- CdCs2LiSb2 (space group Ibam, #72): r2SCAN+rVV10 mean atomic volume 35.7 Å3/atom